Simulation summary

HSE06-D3(BJ)//r2SCAN+rVV10 gives the reaction O-B(OiPr)2* + H2O → O-B(OH)(OiPr)* + iPrOH (co-reactant's ligand exchange; following O-H* + B(OiPr)3 → O-B(OiPr)2* + iPrOH; the grafted B is bonded to one O of the surface) on (101)-oriented alpha-cristobalite SiO2 with a silanol number of 4.9 OH/nm2 (all single silanols) (1.63 nm² supercell) (remark: r2SCAN+rVV10 missed its lab check on barriers) an activation barrier (from the adsorbed state) of 0.79 eV, a transition-state energy (relative to the separated reactants) of 0.17 eV, a reverse barrier (from the adsorbed products) of 0.55 eV and an overall barrier (largest rise from any state to a later one, desorption included) of 1.10 eV.